MACE-MPA-0 (machine-learned potential) gives a neutral Mn vacancy in Cu2MnGaSe4 (space group I-42m) (32-atom cell, from the pure elements) a formation energy of 1.77 eV. BLYP predicts that Nb2Co2In (space group P4/mbm) has a density of states within about 0.2 eV of the Fermi level of 0.740 states/eV per atom. GGA-PBEsol predicts that a neutral Pd-on-Cu antisite (next to 3 Cu and 9 Pd) in Pd7Cu4In (space group P-1) (cell size N_atoms = 24) (remark: doubtful: the average over energy may be far from the value at the Fermi level itself, and can even change the other way) has a density of states within about 0.4 eV of the Fermi level of 0.746 states/eV per atom. HSE gives Rh2In9 (space group P21/c) a theoretical band gap of 0.00 eV. HISS gives the (100) surface of Sc3NiZn2 (space group Cmmm) (11.6 Å film) a theoretical band gap of 0.00 eV. HSE predicts that Ni8B3C (space group P422) (remark: doubtful: the cell and its end members may not have kept one structure) has an energy of mixing from Ni2B and Ni2C in the I4/mcm structure of 9.308 meV/atom. GGA-PBEsol predicts that Ba2Hf3O8 (space group C2/m) has a shear modulus (Hill average) of 43.00 GPa, a Young's modulus (Hill average) of 114.6 GPa, a Poisson's ratio (Hill average) of 0.333, a longitudinal speed of sound in a polycrystal of 4.782 km/s, a transverse speed of sound in a polycrystal of 2.396 km/s and an elastic Debye temperature of 317.6 K. Experiment gives In0.5Al0.5N (alloy, wurtzite, P63mc) an optical gap of 2.56 eV (film, sputtered on sapphire, degenerate n-type 10^20-10^21 cm-3, Burstein-Moss shifted). HSE12s gives ordered In0.5Al0.5N (space group Pna2_1) a theoretical band gap of 2.98 eV. r²SCAN predicts that a neutral Ti-on-Ni antisite in Zr2TiNi4Sb4 (space group I-42m) (cell size N_atoms = 33) has a mean outward shift of the defect site's first shell of neighbours of -0.061 Å and a largest shift of a host atom of 0.191 Å. LDA predicts that a (110)-oriented Ca4AuSnN2 surface (space group Amm2) (5.7-Å-thick slab) has a surface energy of 1.15 J/m². EAM (force field) gives a (110)-oriented Ti2MoNi surface (space group P4/mmm) (8.7-Å-thick slab) a surface energy of 1.70 J/m². GGA-PBEsol predicts that a neutral Ni vacancy defect (site 1 of 3) in Ru2CoNi3Al6 (space group P3m1) (cell size N_atoms = 36) has a density of states within about 0.4 eV of the Fermi level of 0.454 states/eV per atom. r2SCAN+SOC predicts that V substituting for W in WTi3C4 (space group I4/mmm) (1 in 4) (remark: doubtful: it includes the strain energy of another functional's geometry) has a substitution energy of -0.67 eV. GGA-PBEsol predicts that Ir substituting for Ru (site 1 of 2) in Ca2Ru2O7 (space group Imma) (1 in 8) (remark: doubtful) has a substitution energy of 0.56 eV. HSE predicts that a (11-20)-oriented KZnP surface (space group P-6m2) (12.1-Å-thick slab) has a surface energy of 0.53 J/m². GGA-PBEsol gives a (101)-oriented α-cristobalite germanium dioxide surface (space group P4_12_12) (8.2-Å-thick slab) a surface energy of 0.50 J/m².